First-principles data

DFT-r2SCAN predicts that the point defect V_{O}⁰ in Sc₅O₂ (P1̄, #2) (28-site supercell, μ_Sc at the Sc-rich limit) has a formation energy of -0.07 eV.
r²SCAN+rVV10 predicts that the point defect V_{Pb}⁰ (site 1 of 6) in Pb₈Se₃Te₅ (Pmm2, #25) (pure-element reservoirs, 32-atom supercell) has a formation energy of 2.35 eV.